Relaxed structures from a DFT study of a free-standing (001) film of 4 cation layers cut from polar orthorhombic (Pca21) HfO2; polar axis c, 1×2 cell, with 1 × (O²⁻ added on the positive face and O²⁻ taken off on the negative face) per 52 Å² cell

They can include metastable forms, forms that only their symmetry keeps from distorting, and reference structures, such as a clean host or a free molecule. Many lattices were held, and may come from another functional. Learned potentials proposed many of the starting structures, and made any amorphous part.

A film (16 Hf and 32 O atoms), relaxed in r2SCAN+rVV10:
48
Lattice="5.0147 0 0 0 10.4495 0 0 0 24.3" pbc="T T F"
O 1.802 1.111 6.998
O 1.676 4.004 7.132
O 4.949 8.939 7.424
O 4.399 6.067 7.685
Hf 2.68 2.499 8.014
Hf 0.764 0.045 8.278
Hf 0.994 5.211 8.47
Hf 3.803 7.772 8.473
O 4.224 1.301 8.551
O 2.412 9.297 9.204
O 2.164 6.661 9.317
O 1.782 1.53 9.591
O 2.442 3.975 9.611
O 0.017 4.384 10.031
O 4.649 7.186 10.163
O 0.062 9.809 10.184
Hf 3.368 0.416 10.536
Hf 3.435 5.416 10.826
Hf 1.341 8.227 10.786
Hf 1.131 2.946 11.08
O 4.341 2.009 11.222
O 2.366 6.828 11.899
O 2.766 9.389 11.885
O 2.089 1.351 12.111
O 2.538 4.118 12.154
O 4.705 5.862 12.447
O 0.446 8.665 12.633
O 0.354 3.363 13.033
Hf 3.575 2.471 13.226
Hf 3.828 7.609 13.191
Hf 1.46 10.287 13.491
O 4.689 0.743 13.646
Hf 1.081 5.101 13.813
O 2.597 6.366 14.454
O 2.927 8.998 14.538
O 2.463 1.31 14.61
O 2.809 3.809 14.698
O 0.065 6.889 14.77
O 0.64 9.562 15.511
O 0.466 4.574 15.646
Hf 4.042 0.359 15.701
Hf 1.654 7.807 15.652
O 0.019 1.963 16.106
Hf 3.596 5.244 16.069
Hf 1.895 2.55 16.279
O 2.812 6.946 16.943
O 2.716 0.909 17.062
O 2.809 4.001 17.302

A film (16 Hf and 32 O atoms), relaxed in r2SCAN+rVV10:
48
Lattice="5.0147 0 0 0 10.4495 0 0 0 24" pbc="T T F"
O 2.185 6.466 7.004
O 0.196 3.697 7.41
O 5.011 8.672 7.617
O 4.462 0.988 7.891
Hf 3.342 7.604 8.116
Hf 1.144 5.243 8.209
Hf 0.851 10.227 8.451
Hf 4.042 2.763 8.679
O 4.451 6.14 8.708
O 2.547 4.045 9.243
O 2.566 9.184 9.257
O 2.176 1.389 9.351
O 2.073 6.633 9.592
O 0.134 4.236 10.038
O 0.255 9.769 10.272
O 4.56 1.885 10.456
Hf 3.44 0.149 10.695
Hf 3.604 5.511 10.705
Hf 1.414 2.798 10.786
O 4.362 7.398 10.958
Hf 1.26 7.976 10.958
O 2.784 3.905 11.863
O 2.241 1.285 11.966
O 2.14 6.446 12.033
O 2.642 9.193 11.989
O 4.566 0.531 12.744
O 0.505 3.193 12.654
O 4.535 5.677 12.689
O 0.549 8.428 12.981
Hf 3.751 2.422 13.173
Hf 3.751 7.543 13.188
Hf 1.246 4.963 13.406
Hf 1.319 10.294 13.399
O 2.417 1.293 14.419
O 2.381 6.4 14.427
O 2.787 3.809 14.458
O 2.881 9.07 14.57
O 4.841 1.906 15.086
O 4.738 7.02 15.067
O 0.399 4.492 15.28
O 0.549 9.758 15.42
Hf 3.757 0.308 15.622
Hf 1.45 7.859 15.567
Hf 3.54 5.381 15.85
Hf 1.692 2.741 15.892
O 2.611 1.187 16.918
O 2.541 6.945 16.869
O 2.677 4.04 16.996

A film (16 Hf and 32 O atoms), relaxed in r2SCAN+rVV10:
48
Lattice="5.0147 0 0 0 10.4495 0 0 0 24.2" pbc="T T F"
O 2.838 1.55 6.991
O 2.733 8.771 7.103
O 0.139 6.792 7.469
O 0.066 10.049 7.668
O 0.198 3.807 7.828
Hf 1.963 10.412 7.837
Hf 3.725 2.638 8.342
Hf 4.222 8.335 8.276
Hf 0.93 5.484 8.672
O 2.621 4.034 9.361
O 2.335 1.33 9.491
O 2.446 6.619 9.522
O 2.71 9.259 9.584
O 4.718 1.877 10.003
O 4.903 6.93 10.019
O 0.196 9.501 10.214
O 0.319 4.546 10.457
Hf 1.385 2.777 10.734
Hf 3.683 0.215 10.767
Hf 1.441 8.056 10.815
Hf 3.579 5.496 10.87
O 2.313 1.358 12.002
O 2.748 3.938 11.973
O 2.29 6.603 12.118
O 2.765 9.211 12.226
O 4.714 0.719 12.535
O 0.387 8.395 12.637
O 0.406 3.234 12.674
O 4.532 5.944 12.869
Hf 3.695 2.386 13.25
Hf 1.272 5.038 13.296
Hf 1.296 10.245 13.291
Hf 3.663 7.74 13.54
O 2.684 3.764 14.437
O 2.291 1.236 14.48
O 2.217 6.381 14.642
O 4.808 9.575 14.645
O 2.364 9.145 15.032
O 0.306 4.409 15.148
O 4.675 1.836 15.306
O 4.48 7.065 15.491
Hf 3.543 5.173 15.636
Hf 1.496 2.733 15.84
Hf 3.544 0.307 16.01
Hf 0.695 8.479 15.992
O 2.509 4.188 16.938
O 2.191 1.278 17.038
O 4.684 9.558 17.209

A film (16 Hf and 32 O atoms), relaxed in r2SCAN+rVV10:
48
Lattice="5.0147 0 0 0 10.4495 0 0 0 24" pbc="T T F"
O 2.292 6.67 7.02
O 2.175 3.465 7.142
O 0.087 8.701 7.493
O 4.771 1.155 7.569
O 4.63 5.565 7.805
Hf 1.532 5.167 8.05
Hf 3.763 7.363 8.121
Hf 3.547 2.587 8.238
Hf 0.961 10.218 8.294
O 2.262 1.326 9.175
O 2.644 9.114 9.203
O 2.774 3.956 9.544
O 2.336 6.469 9.522
O 0.391 4.528 10.042
O 4.581 1.958 10.147
O 4.666 7.189 10.124
O 0.342 9.803 10.147
Hf 3.565 0.202 10.587
Hf 1.308 2.884 10.696
Hf 1.412 7.949 10.691
Hf 3.701 5.405 10.751
O 2.266 1.337 11.821
O 2.728 9.218 11.882
O 2.695 3.982 12.02
O 2.299 6.616 11.992
O 0.368 3.267 12.547
O 4.595 0.632 12.581
O 4.641 5.901 12.572
O 0.415 8.525 12.71
Hf 1.379 10.326 13.083
Hf 3.675 2.441 13.188
Hf 1.251 4.992 13.336
Hf 3.693 7.622 13.263
O 2.274 1.263 14.335
O 2.277 6.417 14.434
O 2.697 3.809 14.489
O 2.647 9.126 14.536
O 4.641 7.063 15.039
O 4.715 1.87 15.053
O 0.268 4.496 15.173
Hf 3.625 0.305 15.667
Hf 1.319 7.914 15.658
Hf 1.549 2.763 15.849
Hf 3.422 5.394 15.853
O 0.264 9.632 15.906
O 2.468 1.251 16.889
O 2.461 6.959 16.885
O 2.491 4.084 16.98

A film (16 Hf and 32 O atoms), relaxed in r2SCAN+rVV10:
48
Lattice="5.0147 0 0 0 10.4495 0 0 0 24.1" pbc="T T F"
O 2.632 1.765 6.985
O 2.778 9.005 7.136
O 0.065 6.822 7.656
Hf 1.835 0.198 7.827
O 4.952 0.663 7.87
O 0.184 3.842 7.857
Hf 3.964 2.373 8.289
Hf 3.793 8.062 8.505
Hf 0.913 5.407 8.768
O 2.458 6.715 9.418
O 2.409 1.373 9.494
O 2.673 4.035 9.476
O 2.35 9.374 9.601
O 4.848 9.238 9.933
O 4.874 6.733 10.169
O 4.715 1.85 10.309
O 0.362 4.442 10.583
Hf 3.583 0.159 10.81
Hf 1.447 2.714 10.799
Hf 1.313 8.067 10.791
Hf 3.552 5.327 10.889
O 2.235 6.51 12.011
O 2.22 1.258 12.052
O 2.737 3.854 12.132
O 2.664 9.116 12.098
O 0.301 8.438 12.598
O 4.569 0.567 12.668
O 4.522 5.798 12.887
O 0.451 3.138 12.981
Hf 3.621 7.646 13.34
Hf 3.67 2.313 13.367
Hf 1.272 4.969 13.369
Hf 1.177 10.139 13.445
O 2.241 1.13 14.511
O 2.255 6.457 14.498
O 2.629 8.991 14.612
O 2.745 3.814 14.687
O 4.574 1.78 15.221
O 4.673 7.144 15.253
O 0.224 9.694 15.267
O 0.402 4.489 15.471
Hf 1.304 2.605 15.659
Hf 3.626 5.498 15.705
Hf 3.374 0.108 15.965
Hf 1.532 7.9 16.005
O 2.375 1.68 16.967
O 2.465 6.362 17.01
O 2.469 9.241 17.115

A film (16 Hf and 32 O atoms), relaxed in r2SCAN+rVV10:
48
Lattice="5.0147 0 0 0 10.4495 0 0 0 24.1" pbc="T T F"
O 4.597 3.751 6.982
O 1.752 8.71 7.112
O 4.282 9.836 7.144
O 2.104 1.431 7.21
Hf 0.972 10.378 7.927
Hf 0.494 5.089 8
Hf 3.371 2.57 8.11
Hf 3.368 8.426 8.127
O 4.163 6.52 8.247
O 2.216 4.218 8.619
O 4.885 1.499 9.072
O 1.83 6.852 9.318
O 2.237 9.622 9.457
O 4.697 4.224 9.614
O 4.757 9.255 9.714
O 2.54 1.831 9.952
Hf 3.158 5.59 10.178
Hf 0.865 2.784 10.578
Hf 3.583 0.28 10.725
Hf 1.143 8.169 10.751
O 4.559 6.817 11.077
O 2.246 4.163 11.299
O 0.116 1.239 11.681
O 2.74 9.096 11.843
O 2.178 6.554 11.921
O 0.008 3.682 12.274
O 2.757 1.051 12.538
O 0.364 8.83 12.616
Hf 3.776 7.474 12.928
Hf 1.41 4.956 13.09
Hf 4.163 2.235 13.416
Hf 1.741 10.015 13.57
O 4.838 6.028 13.766
O 2.712 3.667 14.012
O 0.57 1.075 14.322
O 3.344 8.923 14.419
O 2.396 6.363 14.508
O 0.221 3.678 14.919
O 3.15 1.243 15.151
Hf 3.771 5.07 15.442
O 0.984 9.176 15.423
Hf 1.689 2.55 15.793
Hf 4.608 0.09 16.056
Hf 2.601 7.998 16.061
O 3.954 6.64 16.601
O 2.707 3.939 16.678
O 0.633 1.413 17.015
O 3.412 9.4 17.118

A film (16 Hf and 32 O atoms), relaxed in r2SCAN+rVV10:
48
Lattice="5.0147 0 0 0 10.4495 0 0 0 24.3" pbc="T T F"
O 3.213 9.11 7.021
O 3.23 1.555 7.253
O 0.163 6.504 7.274
O 0.428 3.68 7.678
Hf 2.319 10.439 8.095
Hf 4.237 7.927 8.198
Hf 3.986 2.735 8.589
Hf 1.055 5.346 8.577
O 0.774 9.197 8.606
O 2.665 6.698 9.126
O 2.637 4.076 9.425
O 2.553 1.384 9.737
O 3.223 9.374 9.664
O 0.1 6.942 9.934
O 5.004 1.673 10.008
O 0.132 4.396 10.144
Hf 1.614 8.287 10.476
Hf 3.578 5.59 10.803
Hf 1.481 2.823 10.854
Hf 3.831 0.365 11.173
O 0.549 9.71 11.353
O 2.346 6.918 11.762
O 2.48 4.259 12.045
O 2.402 1.551 12.228
O 2.862 9.265 12.266
O 0.088 3.189 12.412
O 4.613 6.134 12.526
O 4.636 0.787 13.12
Hf 1.352 10.217 13.326
Hf 0.891 4.822 13.366
Hf 3.48 7.579 13.508
Hf 3.703 2.525 13.786
O 0.185 8.649 13.871
O 1.976 6.296 14.33
O 2.26 1.096 14.696
O 2.064 3.607 14.662
O 4.513 4.21 14.736
O 2.5 8.986 14.91
O 4.291 6.735 15.326
O 4.587 1.719 15.653
Hf 0.887 7.822 15.785
Hf 2.928 5.232 15.899
Hf 3.533 10.432 16.052
Hf 1.463 2.297 16.25
O 4.997 9.31 16.708
O 1.95 6.638 16.908
O 2.279 3.815 17.161
O 2.319 0.836 17.279

A film (16 Hf and 32 O atoms), relaxed in r2SCAN+rVV10:
48
Lattice="5.0147 0 0 0 10.4495 0 0 0 24.5" pbc="T T F"
O 1.69 6.185 6.984
O 4.201 8.577 7.211
O 4.767 3.523 7.387
O 3.553 0.812 7.685
Hf 2.786 7.432 7.983
Hf 0.714 4.98 8.228
Hf 4.981 9.993 8.281
Hf 3.718 2.47 8.701
O 4.133 6.139 8.735
O 1.681 8.91 8.92
O 2.189 3.839 9.179
O 0.17 1.31 9.666
O 1.773 6.474 9.681
O 4.747 3.97 10.036
O 4.417 9.199 10.021
O 2.749 1.614 10.487
Hf 3.293 5.392 10.567
Hf 1.038 8.072 10.821
Hf 1.116 2.765 11.002
Hf 3.886 0.249 11.361
O 4.51 6.805 11.371
O 2.41 4.109 11.851
O 2.442 9.233 11.881
O 2.081 6.621 12.208
O 0.422 1.22 12.292
O 0.092 3.732 12.648
O 0.061 9.057 12.619
O 3.008 1.036 13.129
Hf 3.632 7.591 13.139
Hf 1.387 5.076 13.498
Hf 1.466 10.218 13.679
Hf 4.225 2.448 13.933
O 4.769 6.227 14.013
O 2.771 3.87 14.464
O 3.101 9.091 14.48
O 0.73 1.367 14.819
O 2.334 6.53 14.834
O 0.314 4.001 15.321
O 0.822 9.38 15.58
O 3.385 1.701 15.765
Hf 3.8 5.37 15.799
Hf 2.537 8.297 16.219
Hf 1.788 2.861 16.272
Hf 4.731 0.408 16.517
O 3.964 7.029 16.815
O 2.751 4.318 17.113
O 3.317 9.713 17.289
O 0.813 1.656 17.516
